Computed values

formula, case, functional, remark, initial-state Zn 1s binding-energy shift (relative to its element's mean in the defect-free film) [eV], initial-state Zn 1s binding-energy shift (relative to the same atom without the defect) [eV]
amorphous ternary oxide containing gallium and zinc in a mole ratio of 2 to 1, "Zn atom (neighbours O at 1.91, 1.94, 1.98 and 2.15 Å; nearest metal Zn at 2.89 Å; 2.56 Å from the defect) at interstitial H (charge +1; as a hydroxyl; nearest metals Ga at 2.3 Å, Zn at 2.6 Å, Zn at 2.6 Å, Ga at 3.1 Å and Zn at 3.1 Å)", r2SCAN meta-GGA, "not checked against measurements; a learned potential made the glass; without the cell's charged background, about 0.2 eV higher per unit of positive charge; with the core hole its sign may differ", 0.14, 0.63
amorphous ternary oxide containing indium and zinc in a mole ratio of 1 to 5, "Zn atom (bonded to 4 O; 2.41 Å from the defect) at interstitial H (charge -1; as a hydroxyl; nearest metals Zn at 2.4 Å, Zn at 2.4 Å, Zn at 2.6 Å, Zn at 2.8 Å and In at 2.9 Å)", r2SCAN meta-GGA, "not checked against measurements; a learned potential made the glass; it may ionize in a larger cell; metals trap two of the electrons, and in HSE06 such forms are almost never as stable as charge +1; without the cell's charged background, about 0.2 eV higher per unit of positive charge; with the core hole its sign may differ", 0.11, 0.27